{"formula": "Cl2 Cs1", "sg": "C2/m", "xc": "DD-r²SCANH", "theoretical band-gap energy [eV]": 5.1}
{"formula": "C3 Si2 Ti1", "sg": "P3m1", "case": "-2% uniaxial strain along [0001]", "xc": "B3PW91", "theoretical band-gap energy [eV]": 2.5}
{"formula": "FeTi", "sg": "R-3m", "xc": "PBEsol+DMFT", "theoretical band-gap energy [eV]": 0.0, "lab value": "FeTi (CsCl type, Pm-3m): band gap 0 eV (a metal, no gap)"}
{"formula": "Al1 Ga2 La4", "sg": "R-3m", "xc": "BEEF-vdW", "theoretical band-gap energy [eV]": 0.0}